DFT results

optB88-vdW//rev-vdW-DF2 gives CH₂NH(ads) → CH₂N(ads) + H(ads) on the Ru(101̄5) surface (remark: the same calculation in rev-vdW-DF2 missed its lab check) an activation barrier from the adsorbed reactant of 1.18 eV and an energy of the transition state relative to the gas-phase reactant of -1.10 eV.

optB88-vdW//rev-vdW-DF2 predicts that the reaction Mo((CH3)3CN)2(N(CH3)2)2* → Mo(CH3C(CH2)(CH3)N)((CH3)3CN)(N(CH3)2)2* + H* on Mo(111) (remark: the same calculation in rev-vdW-DF2 missed its lab check) has an activation barrier from the adsorbed reactant of 0.61 eV and an energy of the transition state relative to the gas-phase reactant of -4.07 eV.

optB88-vdW//rev-vdW-DF2 gives cyclo[C(CC)CCHCHCH]* → CCHCHCHCCC* on the Al/Ni-terminated (110) surface of NiAl (remark: the same calculation in rev-vdW-DF2 missed its lab check) an activation barrier from the adsorbed reactant of 1.53 eV.